Within PBE, Mg6SbP2As (C2/m, no. 12) (remark: doubtful: it includes the strain energy of another functional's geometry) is found to have a ΔE_mix vs. R-3m Mg6P3As and R-3m Mg6Sb3As of 1.965 meV per atom.